Computed values

According to PBEsol on HSE06 geometries, a defect pair of a substitutional silicon impurity at the hafnium site and a substitutional niobium impurity at the hafnium site (SiHf–NbHf) in monoclinic HfO2 (#14) (charge 0, spin 1/2, about C1 symmetry, nucleus: Hf with 7 O at 2.06 to 2.24 Å, 3.42 Å from the atom with the most spin) (remark: hardly checked against measurements for such a metal; the isotropic part lacks core polarization) has an isotropic hyperfine coupling constant of ¹⁷⁷Hf of 24.6 MHz and a ¹⁷⁷Hf anisotropic hyperfine parameter b (A∥ = a + 2b) of -0.45 MHz.